Q: What does LAK on r2SCAN geometries give for a Zn atom (bonded to 5 O at 1.97 to 2.12 Å) in InGaZnO4 quenched into the amorphous state at 270 K ps⁻¹ (quenched sample no. 6, free of defects) (remark: such values missed their lab check; a learned potential made the glass; the sign means little, as η is near 1)?
A: The quadrupole coupling C_Q of ⁶⁷Zn is -6.1 MHz.